Calculated properties

| compound | space group | theory | R(450 nm) [%] | R(550 nm) [%] | R(633 nm) [%] | R(650 nm) [%] |
|---|---|---|---|---|---|---|
| orthorhombic S2 Sc4 Sn1 | Cmcm, #63 | r²SCAN | 42 | 41 | 46 | 46 |
| B2 TiBe | - | r²SCAN | 57 | 58 | 55 | 54 |
| Sc8CSe3S4 | R-3m | r²SCAN | 24 | 21 | 38 | 40 |
| CaSc2Ga6 | Immm | r²SCAN | 58 | 56 | 53 | 52 |
| tetragonal Bi8 La4 Ni3 | P-4m2, #115 | r²SCAN+rVV10 | 41 | 46 | 45 | 46 |
| orthorhombic Au1 Pt2 Sc5 | Pbam, #55 | r²SCAN | 36 | 45 | 52 | 54 |
| hexagonal Co3 Ga1 Nb2 | P63/mmc, #194 | r²SCAN | 57 | 58 | 59 | 59 |
| orthorhombic Si1 Ta5 | Cmmm, #65 | r²SCAN | 52 | 57 | 60 | 60 |
| tetragonal Au1 Hf2 Ru1 | P4/mmm, #123 | r²SCAN | 38 | 44 | 51 | 53 |
| rhombohedral As1 Mn2 Te2 | R-3m, #166 | r²SCAN+rVV10 | 42 | 50 | 57 | 57 |
| rhombohedral Cu3 Pd3 Pt1 | R-3, #148 | r²SCAN | 58 | 64 | 67 | 68 |
| V3Rh | Pm-3n | r²SCAN | 62 | 66 | 71 | 71 |
| tetragonal Ba2 Cu1 Ga3 In4 | P-4m2, #115 | r²SCAN | 60 | 58 | 61 | 61 |
| monoclinic Au4 Mg2 Zn3 | C2/m, #12 | r²SCAN | 75 | 79 | 81 | 81 |
| hexagonal Al1 Ti3 Zr2 | P-62c, #190 | r²SCAN | 56 | 57 | 57 | 57 |
| AuTe2F | Cm | r²SCAN+rVV10 | 47 | 46 | 43 | 43 |
| hexagonal As1 Lu1 Pt1 | P63/mmc, #194 | r²SCAN | 40 | 41 | 50 | 50 |
| LiAmSe2 | R-3m | r²SCAN | 19 | 24 | 22 | 22 |
| tetragonal Pd4 Pt5 Sc4 | I4/m, #87 | r²SCAN | 49 | 51 | 54 | 55 |
| Ba3Mg7Pt4 | C2/m | r²SCAN | 50 | 61 | 61 | 62 |
| cubic Co4 In1 Ti1 | F-43m, #216 | r²SCAN | 56 | 58 | 62 | 62 |
| tetragonal Br1 Ca2 Ni1 O3 | P4/nmm, #129 | r²SCAN+U+rVV10 | 15 | 11 | 10 | 10 |
| orthorhombic Rb1 Se6 Th2 | Immm, #71 | r²SCAN+rVV10 | 22 | 28 | 33 | 34 |
| hexagonal Ba3 In3 Pt1 Sn2 | P-62m, #189 | r²SCAN | 53 | 53 | 55 | 57 |